Simulation summary

MnCo2Ga4 (P4/mmm), neutral Co vacancy (12-fold site), 28-atom cell
functional: DFT (r2SCAN)
remark: doubtful: the cells may be in different spin or electronic states, so their differences needn't come from the stated change
spin polarisation near the Fermi level: 0.46 %
net spin moment of the cell: 0.476 μB

Heusler MnCo2Si (Fm-3m)
functional: DFT-PBEsol
remark: doubtful: the average over energy may be far from the value at the Fermi level itself, and can even change the other way
spin polarisation near the Fermi level: 64.57 %

ScHfRuCo (F-43m), point defect Ir_{Co}, 1 in every 8 substituted
functional: hybrid DFT (HSE06)
spin polarisation near the Fermi level: 9.87 %
largest spin moment on one atom: 1.625 μB

VAl12 (Im-3), (001) surface, 7.5 Å film
functional: r2SCAN+rVV10
spin polarisation near the Fermi level: 1.52 %
largest spin moment on one atom: 1.541 μB

IrCo2Al (110) surface (P4/mmm), film 7.4 angstroms in thickness
functional: DFT (r2SCAN)
spin polarisation near the Fermi level: -53.44 %
largest spin moment on one atom: 1.871 μB

FeCoPdNi (110) surface (P4mm), film 3.6 angstroms in thickness
functional: DFT-PBEsol
remark: doubtful
spin polarisation near the Fermi level: -58.09 %

RbMnVBr6 (P312), neutral H interstitial, 27-atom cell
functional: DFT (r2SCAN)
spin polarisation near the Fermi level: 100 %
net spin moment of the cell: 22 μB
largest spin moment on one atom: 4.588 μB

Rh2Pt7 (P-31m), point defect Ni_{Pt} (next to 6 Pt and 6 Rh), 1 in every 21 substituted
functional: DFT-PBEsol
spin polarisation near the Fermi level: -2.74 %
largest spin moment on one atom: 0.682 μB

V2TaMoS8 (Imm2)
functional: optPBE-vdW
spin polarisation near the Fermi level: -17.66 %
largest spin moment on one atom: 0.824 μB

ScHfCo2 (110) surface (P4/mmm), film 6.6 angstroms in thickness
functional: DFT (r2SCAN)
spin polarisation near the Fermi level: -5.00 %
largest spin moment on one atom: 1.372 μB

TiNiAl6 (010) surface (C2/m), film 3.9 angstroms in thickness
functional: DFT (LDA)
remark: doubtful: the smearing may have much effect on the result
spin polarisation near the Fermi level: 10.98 %
largest spin moment on one atom: 0.453 μB

TaW3Se7Te (P3m1), Mo substituting for W (site 1 of 3), 16.7% Mo
functional: r2SCAN+D3(BJ)
spin polarisation near the Fermi level: -2.61 %
largest spin moment on one atom: 0.408 μB

Ni4Pt4Cu (I4/mmm)
functional: DFT (r2SCAN)
spin polarisation near the Fermi level: -56.28 %
largest spin moment on one atom: 0.881 μB
energy of mixing from Ni8Cu and Pt8Cu in the I4/mmm structure: -41.92 meV/atom

Ti3Co2 (110) surface (P4/mmm), film 4.2 angstroms in thickness
functional: DFT (r2SCAN)
remark: doubtful
spin polarisation near the Fermi level: 6.79 %

fluorite-type PtSn2 (Fm-3m), point defect Cr_{Pt}, 1 in every 8 substituted
functional: HISS
remark: doubtful
spin polarisation near the Fermi level: 0.78 %

Cr4AuGaC2 (P-6m2), point defect Se_{C}, 1 in every 8 substituted
functional: DFT-PBEsol
spin polarisation near the Fermi level: 3.46 %
net spin moment of the cell: 2.413 μB
largest spin moment on one atom: 0.797 μB

Ba3YFe2O9 (P-3m1), neutral Ba interstitial, 30-atom cell
functional: DFT (r2SCAN)
remark: doubtful
spin polarisation near the Fermi level: 42.89 %

SrCoGe2 (R-3m), (11-20) surface, 6.0 Å film
functional: vdW-DF-cx
remark: doubtful
spin polarisation near the Fermi level: -25.13 %
largest spin moment on one atom: 0.525 μB

CoNi2Al2, (10-11) film, around 9 Å in thickness, indices relative to the ordered structure's axes, outermost Al exchanged for In
functional: DFT-PBEsol
remark: doubtful
spin polarisation near the Fermi level: -7.84 %
largest spin moment on one atom: 0.160 μB

VSe5, point defect Mo_{V} in a sheet, 1 in every 6 substituted
functional: DFT (r2SCAN)
spin polarisation near the Fermi level: 24.69 %
net spin moment of the cell: 5.859 μB
largest spin moment on one atom: 1.312 μB

VCr8 (100) surface (I4/mmm), film 4.2 angstroms in thickness
functional: r2SCAN+rVV10
remark: doubtful
spin polarisation near the Fermi level: -18.34 %
largest spin moment on one atom: 3.597 μB

SrLa2Ni9 (R-3m), neutral Ni vacancy (site 2 of 3), 36-atom cell
functional: DFT-PBEsol
spin polarisation near the Fermi level: -8.44 %
largest spin moment on one atom: 0.162 μB

FeNi2O4 (Fd-3m)
functional: DFT-PBEsol
remark: doubtful
spin polarisation near the Fermi level: -52.74 %
largest spin moment on one atom: 3.367 μB

Cu2Ni4Pd (Cm)
functional: DFT (r2SCAN)
spin polarisation near the Fermi level: -66.70 %
largest spin moment on one atom: 0.716 μB
energy of mixing from Cu2Pd5 and Cu2Ni5 in the C2/m structure: 21.25 meV/atom